Computed values

According to r2SCAN+rVV10, Cs2AgCrS4 in Fddd, orthorhombic has an E_f of -0.92 eV per atom.
According to r2SCAN+rVV10, C11H16O2 in P21, monoclinic has an E_hull of 150 meV/atom, a cohesive energy Ec of 4.61 eV per atom and a theoretical density of 1.30 g/cm³.